| compound | symmetry | system | method | electron effective mass m* [m0] |
|---|---|---|---|---|
| Sn3MgO4 | Amm2 | - | DFT (r2SCAN) | 0.34 |
| NaLiAg2Cl4 | Pmm2 | - | DFT (PBE) | 0.39 |
| Zr3HfSi4C8 | Cm | - | DFT (PBEsol) | 0.76 |
| ordered Na0.5Li2.5Sb | P3m1 | - | DFT (PBEsol) | 0.31 |
| Al2In3P4As | R3m | - | DFT-LDA | 0.09 |
| Pb2SeSO6 | Pm | - | DFT-LDA | 0.57 |
| MoTe4Br | P-1 | sheet, 2 layers | r2SCAN+rVV10 | 0.39 |
| ordered Hf0.5Zr0.5S2 | Imma | - | DFT (PBE) | 0.31 |